{"compound": "PtSi in contact with Si(111), with Ba segregation", "method": "r2SCAN with HSE06 band edges", "remark": "this method failed its lab check", "electron barrier height [eV]": 0.52, "hole barrier height [eV]": 0.60}
{"compound": "NbFeSb(110) (F-43m) with a ScSi(010) (Cmcm) overlayer", "method": "r2SCAN+rVV10", "remark": "this method failed a lab check: work of separation", "ideal work of separation (W_sep) [J/m²]": 2.41}
{"compound": "PdCoO2(01-12) (R-3m) with a HoMg(110) (Pm-3m) overlayer", "method": "r2SCAN+rVV10", "ideal work of separation (W_sep) [J/m²]": 3.64, "shortest interfacial contact distance [angstrom]": 1.93, "contact potential across the interface [eV]": -1.23}
{"compound": "MgO(100) (Fm-3m) with a MoTe2(0001) (P6_3/mmc) overlayer", "method": "r2SCAN+rVV10", "ideal work of separation (W_sep) [J/m²]": 0.41, "shortest interfacial contact distance [angstrom]": 3.29, "interface dipole barrier [eV]": -0.01}